First-principles data

gaseous Ge(OH)(OiPr), name: hydroxo(isopropoxo)germanium by binary-encounter-Bethe (BEB) theory on G0W0 levels//ωB97X-D3(BJ) (remark: this method missed its lab check) → peak electron-impact total ionization cross section (TICS) 15.7 Å²
gaseous SeMe(NiPr2), name: (diisopropylamido)(methyl)selenium by binary-encounter-Bethe (BEB) theory on Hartree-Fock orbitals with an ωB97M-V threshold (remark: this method missed its lab check) → peak electron-impact total ionization cross section (TICS) 25.3 Å²
gaseous Se(SiMe3)Cl, name: chloro(trimethylsilyl)selenium by binary-encounter-Bethe (BEB) theory on G0W0 levels//ωB97X-D3(BJ) (remark: this method missed its lab check) → peak electron-impact total ionization cross section (TICS) 21.1 Å²
gaseous Si(NMe2)3(OEt), name: tris(dimethylamino)(ethoxy)silane by binary-encounter-Bethe (BEB) theory on Hartree-Fock orbitals with an ωB97M-V threshold (remark: this method missed its lab check) → peak electron-impact total ionization cross section (TICS) 32.2 Å²
gaseous RuS, name: ruthenium monosulfide by binary-encounter-Bethe (BEB) theory on G0W0 levels//ωB97X-D3(BJ) (remark: not checked against measurements) → peak electron-impact total ionization cross section (TICS) 11.5 Å², position of the maximum in the electron ionisation cross-section 62 eV
gaseous GaH2(OiPr), name: dihydrido(isopropoxo)gallium by binary-encounter-Bethe (BEB) theory on Hartree-Fock orbitals with an ωB97M-V threshold (remark: this method missed its lab check) → peak electron-impact total ionization cross section (TICS) 13.1 Å²
gaseous Hf(SMe)4, name: tetrakis(methanethiolato)hafnium by binary-encounter-Bethe (BEB) theory on G0W0 levels//ωB97X-D3(BJ) (remark: not checked against measurements) → peak electron-impact total ionization cross section (TICS) 34.1 Å², position of the maximum in the electron ionisation cross-section 64 eV
gaseous Hf(NHMe)(OMe)3, name: trimethoxo(methylamido)hafnium by binary-encounter-Bethe (BEB) theory on G0W0 levels//ωB97X-D3(BJ) (remark: not checked against measurements) → peak electron-impact total ionization cross section (TICS) 25.4 Å², position of the maximum in the electron ionisation cross-section 78 eV
gaseous SnH2(NHMe2), name: (dimethylamine)dihydridotin by binary-encounter-Bethe (BEB) theory on G0W0 levels//ωB97X-D3(BJ) (remark: this method missed its lab check) → peak electron-impact total ionization cross section (TICS) 14.6 Å²
gaseous HfHF2, name: difluorohydridohafnium by binary-encounter-Bethe (BEB) theory on G0W0 levels//ωB97X-D3(BJ) (remark: not checked against measurements) → peak electron-impact total ionization cross section (TICS) 7.26 Å², position of the maximum in the electron ionisation cross-section 88 eV
gaseous GeMe2Cl, name: chlorodimethylgermanium by binary-encounter-Bethe (BEB) theory on G0W0 levels//ωB97X-D3(BJ) (remark: this method missed its lab check) → peak electron-impact total ionization cross section (TICS) 13.8 Å²
gaseous Me2S, name: dimethyl sulfide by binary-encounter-Bethe (BEB) theory on G0W0 levels//ωB97X-D3(BJ) (remark: this method missed its lab check) → peak electron-impact total ionization cross section (TICS) 10.5 Å²
gaseous Sn(SiH3), name: (silyl)tin by binary-encounter-Bethe (BEB) theory on G0W0 levels//ωB97X-D3(BJ) (remark: this method missed its lab check) → peak electron-impact total ionization cross section (TICS) 10.5 Å²
gaseous AlF(NH2)2, name: diamidofluoroaluminium by binary-encounter-Bethe (BEB) theory on G0W0 levels//ωB97X-D3(BJ) (remark: this method missed its lab check) → peak electron-impact total ionization cross section (TICS) 9.16 Å²
gaseous Hf(SiH3)(OMe)3, name: trimethoxo(silyl)hafnium by binary-encounter-Bethe (BEB) theory on G0W0 levels//ωB97X-D3(BJ) (remark: not checked against measurements) → peak electron-impact total ionization cross section (TICS) 24.1 Å², position of the maximum in the electron ionisation cross-section 74 eV
gaseous CFI, name: fluoroiodomethylene by binary-encounter-Bethe (BEB) theory on Hartree-Fock orbitals with an ωB97M-V threshold (remark: this method missed its lab check) → peak electron-impact total ionization cross section (TICS) 7.52 Å²